First-principles data

formula & space group & system & theory & remark & result \\
\hline
Mg$_{2}$YAu$_{2}$ & I4/mmm & - & HISS & - & mean density of states in a window of roughly ±0.4 eV centred on E$_{F}$ 0.431 states/eV per atom \\
Y$_{2}$MnGa$_{3}$ & P6$_{3}$/mmc & (10$\bar{1}$0) surface, 4.8 Å film & HSEsol & - & work function φ 3.12 eV \\
Tl3BO3 & P63/m & neutral O vacancy, 28-atom cell & r2SCAN+rVV10 & - & calculated maximum gap around the Fermi energy 0.799 eV; calculated highest occupied to lowest unoccupied eigenvalue gap 0.197 eV \\
α-quartz germanium oxide & P3$_{1}$21 & (10$\bar{1}$1) surface, 13.8 Å film & GGA-PBEsol & - & γ$_{surf}$ 1.36 J m-2 \\
Hf$_{2}$CuGe & P2$_{1}$/m & (0 1 0) surface, 7.5 Å film & SCAN+rVV10 & - & work function φ 3.75 eV \\
ScHCl & R-3m & sheet, 2 layers & rVV10 & - & mean density of states in a window of roughly ±0.2 eV centred on E$_{F}$ 0.223 states/eV per atom \\
ordered Si$_{0.5}$Ge$_{0.5}$ & P3m1 & - & r2SCAN meta-GGA & - & cell parameter a 3.906 Å; unit-cell edge length c 6.452 Å \\
Au$_{2}$As$_{4}$OF$_{23}$ & P1 & - & DFT-LDA & - & mean density of states in a window of roughly ±0.4 eV centred on E$_{F}$ 0.109 states/eV per atom \\
PbTi$_{2}$O$_{5}$ & Pmmn & (1 0 0) surface, 5.6 Å film & HSE06 hybrid DFT & - & EA 1.97 eV \\
Ag$_{4}$InBi & F$\bar{4}$3m & cadmium atom occupying an indium lattice site, 1 in 4 & optB88-vdW & doubtful: it includes the strain energy of another functional's geometry & substitution energy E$_{sub}$ 0.20 eV \\
Ta$_{2}$GeO$_{6}$ & Cc & - & HSE06 hybrid DFT & - & calculated maximum gap around the Fermi energy 3.333 eV; calculated highest occupied to lowest unoccupied eigenvalue gap 3.333 eV \\
stannite Cu2CdSnSe4 & I-42m & Si substituting for Sn, 12.5% Si & r2SCAN meta-GGA & - & cell parameter a 5.836 Å; unit-cell edge length c 11.40 Å; doped-site bond distance d$_{avg}$, averaged over the 4 nearest neighbours 2.326 Å; volume change per atom -1.119 % \\
Pb$_{3}$TeO$_{4}$I$_{2}$ & Amm2 & - & r2SCAN+rVV10 & doubtful & harmonic mean of the directional hole effective masses 1.151 mₑ \\
PdRuF$_{6}$ & R$\bar{3}$ & (10$\bar{1}$0) surface, 7.2 Å film & optB88-vdW & - & mean density of states in a window of roughly ±0.2 eV centred on E$_{F}$ 0.495 states/eV per atom; spin polarization around the Fermi energy -59.31 %; maximum atom-resolved spin moment 2.031 Bohr magnetons \\
molybdenum & Im$\bar{3}$m & strontium substitutional, 6.25% Sr & TM & - & mean density of states in a window of roughly ±0.4 eV centred on E$_{F}$ 0.645 states/eV per atom \\
YAu$_{2}$Al$_{2}$ & I4/mmm & (1 0 0) surface, 10.2 Å film & r2SCAN meta-GGA & - & γ$_{surf}$ 1.41 J m-2 \\
HfTa3C3 & R3m & Nb substituting for Ta (site 3 of 3), 1 in 12 & SevenNet-0 (machine-learned potential) & - & substitution energy E$_{sub}$ 0.14 eV \\
Ca3N2 & P-3m1 & (11-20) surface, 9.6 Å film & r2SCAN+rVV10 & - & valence band maximum below the vacuum level 3.01 eV \\
Ir$_{3}$Si & I4/mcm & (1 0 1) surface, 4.4 Å film & GGA-PBEsol & - & work function φ 5.20 eV \\
RhPt$_{2}$Ge$_{4}$ & C2/m & (0 1 0) surface, 6.7 Å film & r2SCAN meta-GGA & - & γ$_{surf}$ 1.27 J m-2 \\
Sr$_{2}$ScTaO$_{6}$ & C2/m & niobium atom occupying a tantalum lattice site, 1 in 4 & GGA-PBEsol & - & substitution energy E$_{sub}$ 0.71 eV \\
Ba$_{3}$Ta$_{2}$O$_{7}$ & I4/mmm & - & SevenNet-0 (machine-learned potential) & - & bulk modulus K 107 GPa \\
Sc$_{4}$NS & C2/m & carbon atom occupying a sulfur lattice site, 1 in 6 & r2SCAN meta-GGA & - & substitution energy E$_{sub}$ 2.20 eV \\
Zr5Ru & C2/m & - & r2SCAN+SOC & doubtful: it includes the strain energy of another functional's geometry & formation enthalpy -0.21 eV per atom \\
TiAl6 & C2/m & neutral Al vacancy (next to 10 Al and 2 Ti), 56-atom cell, Ti-rich & vdW-DF-C09 & doubtful: it includes the strain energy of another functional's geometry & E$_{form}$ 1.28 eV \\
ZrTa$_{2}$Al$_{4}$ & I4/mmm & neutral missing tantalum atom, 28-atom cell, from the pure elements & MACE-MPA-0 (machine-learned potential) & - & E$_{form}$ 1.89 eV \\
MgBeSi$_{2}$As$_{4}$ & I$\bar{4}$ & - & SCAN & - & atomic volume 21.0 Å^3/atom \\
ScGeTaO$_{6}$ & P4$_{2}$nm & lead atom occupying a scandium lattice site, 1 in 4 & TM & doubtful & net spin magnetisation per cell 0.498 Bohr magnetons; maximum atom-resolved spin moment 0.154 Bohr magnetons \\
La$_{2}$Pd$_{4}$AuAl$_{3}$ & P$\bar{4}$m2 & - & MS-B86bl & - & mean density of states in a window of roughly ±0.4 eV centred on E$_{F}$ 0.618 states/eV per atom \\
W2Mo2STe7 & Cm & - & r2SCAN+rVV10 & - & cell parameter a 28.91 Å; unit-cell edge length b 3.494 Å; unit-cell edge length c 6.050 Å; calculated density 8.249 g/cc; average nearest-neighbour interatomic distance 2.647 Å; mean S–neighbor distance (3 nearest neighbors) 2.439 Å \\
CaLa2Ni2 & Cmmm & (100) surface, 8.3 Å film & r2SCAN meta-GGA & - & γ$_{surf}$ 0.75 J m-2 \\
Ga$_{2}$SnBi$_{2}$ & I4/mmm & lead atom occupying a tin lattice site, 1 in 5 & GGA-PBEsol & - & mean density of states in a window of roughly ±0.4 eV centred on E$_{F}$ 0.533 states/eV per atom \\